Computed values

| Formula | Space group | Case | Method | Result |
|---|---|---|---|---|
| rhombohedral Rb₂NpTa₃O₁₂ | R3̄m | 237Np nuclear gamma resonance (NGR) spectrum | DFT-r2SCAN | isomer shift against NpAl2 (Np) -83 mm/s; quadrupole coupling (Np) 8.38 mm/s; field gradient Vzz (Np) 4.28 ×10²¹ V/m²; field gradient's asymmetry (Np) 0.00 |
| monoclinic NaNp₂Cl₈ | C2/m | 237Np nuclear gamma resonance (NGR) spectrum | DFT-r2SCAN | isomer shift against NpAl2 (Np) 13 mm/s |
| trigonal Li₂Pb₂NpO₆ | P3̄ | 237Np nuclear gamma resonance (NGR) spectrum | r²SCAN+rVV10 | isomer shift against NpAl2 (Np) -63 mm/s |
| KNpGeBr6 | P-31c | 237Np Mössbauer spectrum | DFT-r2SCAN | isomer shift against NpAl2 (Np) 29 mm/s |
| monoclinic TlNpS₂F | P2₁/m | 237Np nuclear gamma resonance (NGR) spectrum | r²SCAN+rVV10 | isomer shift against NpAl2 (Np) -5 mm/s |
| tetragonal NpO₂Br₂ | I4/mmm | 237Np nuclear gamma resonance (NGR) spectrum | r²SCAN+rVV10 | isomer shift against NpAl2 (Np) -52 mm/s |
| K3Y2NpTe6 | C2/m | 237Np Mössbauer spectrum | r²SCAN+rVV10 | isomer shift against NpAl2 (Np) 25 mm/s |
| monoclinic Li₂CaNpF₈ | C2 | 237Np nuclear gamma resonance (NGR) spectrum | DFT-r2SCAN | isomer shift against NpAl2 (Np) -6 mm/s |
| monoclinic NaTl₃Np₂S₆ | C2/m | 237Np nuclear gamma resonance (NGR) spectrum | r²SCAN+rVV10 | isomer shift against NpAl2 (Np) -3 mm/s |
| rhombohedral MnNpBr₆ | R3̄ | 237Np nuclear gamma resonance (NGR) spectrum | DFT-r2SCAN | isomer shift against NpAl2 (Np) 0.00 mm/s |
| Rb4NpSe5 | I4 | 237Np Mössbauer spectrum | r²SCAN+rVV10 | isomer shift against NpAl2 (Np) -18 mm/s |
| monoclinic Rb₃NpF₆ | P2₁/c | 237Np nuclear gamma resonance (NGR) spectrum | DFT-r2SCAN | isomer shift against NpAl2 (Np) 35 mm/s |
| monoclinic K₃NaNp₂Te₆ | C2/m | 237Np nuclear gamma resonance (NGR) spectrum | r²SCAN+rVV10 | isomer shift against NpAl2 (Np) 8 mm/s |
| trigonal SrHgNpBr₆ | P312 | 237Np nuclear gamma resonance (NGR) spectrum | r²SCAN+rVV10 | isomer shift against NpAl2 (Np) 0.00 mm/s |
| triclinic Cd₂FeNpO₆ | P1̄ | 237Np nuclear gamma resonance (NGR) spectrum | DFT-r2SCAN | isomer shift against NpAl2 (Np) -57 mm/s |
| tetragonal CsBaNpO₄ | I4mm | 237Np nuclear gamma resonance (NGR) spectrum | DFT-r2SCAN | isomer shift against NpAl2 (Np) -35 mm/s |